DFT results

Task: estimate the r2SCAN+U result for monoclinic ordered Na0.5Li0.5CuSi2O6 [C2/m].
Answer: shear modulus G 36 GPa and elastic modulus (E) 92 GPa

Q: What does r²SCAN give for trigonal CoPt6 [P-3m1]?
A: The enthalpy of formation is 0.0 eV atom⁻¹.

Task: estimate the r²SCAN result for Sr2Pt2Al [Immm].
Answer: shear modulus G 33 GPa and elastic modulus (E) 84 GPa

Task: estimate the HSE06 result for Lu2CrO6 [C2/c].
Answer: calculated smallest valence-to-conduction band separation at the same k-point 2.05 eV

Q: What does PBEsol give for tetragonal NbNi8(2 1 1) surface [I4/mmm]?
A: The workfunction is 4.7 eV.

Task: estimate the r2SCAN+rVV10 result for monoclinic Al15GeTe8S16 [Cm].
Answer: bulk modulus 32 GPa

Task: estimate the r²SCAN result for Cr2O2(TeO3) [P-1].
Answer: enthalpy of formation -1.9 eV atom⁻¹

Task: estimate the r²SCAN result for orthorhombic W4BeB4(1 5 1) surface [Cmcm].
Answer: surface energy σ 2.3 J/m2

Task: estimate the r²SCAN result for tetragonal Zn2Ta2NF11 [P4/mmm].
Answer: enthalpy of formation -2.9 eV atom⁻¹

Task: estimate the r2SCAN+rVV10 result for monoclinic TlSc3S5 [C2/m].
Answer: average volume per atom 23 Å^3/atom

Task: estimate the r²SCAN result for orthorhombic Al18AsN17 [Pmc2_1].
Answer: average volume per atom 11 Å^3/atom

Task: estimate the r²SCAN result for the (10-10) surface of BaSrAs2 [P-62m] (remark: on (10−10), N next to Ba and Sr, H to As and Ba).
Answer: DFT-r2SCAN reaction barrier for NH3 dissociation from the adsorbed molecular precursor 0.57 eV and TS energy for NH3 bond scission calculated with the r2SCAN meta-GGA -0.27 eV

Q: What does r²SCAN give for rock-salt ThC [Fm-3m]?
A: The mean specific surface energy of the Wulff polyhedron is 0.88 J/m2, the relative area of the most exposed facet family in the Wulff construction is 100 %, the ECS flatness is 1, the elongation of the equilibrium crystal shape is 1, the particle sphericity from the Wulff construction is 0.81 and the E_f of a 5 nm nanoparticle is -0.255 eV atom⁻¹.

Q: What does r²SCAN give for rhombohedral Mg3Ni3Al2(10-14) surface [R-3m] (spin-unpolarized)?
A: The surface energy σ is 1.6 J/m2.

Task: estimate the r²SCAN result for orthorhombic ZrSi(3 1 0) surface [Pnma].
Answer: workfunction 4.1 eV

Task: estimate the r2SCANh result for monoclinic CuGa15As15I [Cm].
Answer: theoretical density 5.33 g/cm3 and energy relative to competing phases 54 meV/atom

Task: estimate the r2SCAN+rVV10 result for tetragonal KBa2SbS5 [I4/mcm].
Answer: enthalpy of formation -1.4 eV atom⁻¹

Task: estimate the r²SCAN result for tetragonal Al2IrO6 [P4_2/mnm].
Answer: enthalpy of formation -2.1 eV atom⁻¹

Task: estimate the r²SCAN result for rhombohedral MnGa15As15Te [R3m].
Answer: net magnetization 0.0 μB per atom

Q: What does HSE06 give for CsTbTeI2 [Pnma] (remark: 4f levels left out)?
A: The calculated bandgap is 2.8 eV.

Task: estimate the r²SCAN result for orthorhombic ordered Mg0.25Cd0.75Te [Pmn2_1].
Answer: average volume per atom 35 Å^3/atom

Q: What does r²SCAN give for AlSbSiO6 [P42nm]?
A: The electron density-of-states effective mass is 0.42 m_e, the valence-band DOS effective mass is 1.36 m_e, the minimum interband spacing to the next-higher band over near-edge electron states is 1.00 eV, the m*_e along the lightest axis is 0.41 m_e, the heaviest principal electron mass is 0.44 m_e and the energy separation between the CBM and the opposite-spin conduction band edge is 0.00 eV.

Task: estimate the RPBE result for the (001) surface of SnIr2Te2S [P21].
Answer: adsorption energy of CO calculated with the RPBE functional -1.82 eV, adsorption energy of H2O calculated with the RPBE functional -0.35 eV and DFT-RPBE adsorption energy of CO relative to that of H2O -1.47 eV

Task: estimate the r2SCAN+rVV10 result for cubic PtCuZn2 [Fm-3m].
Answer: enthalpy of formation -0.4 eV atom⁻¹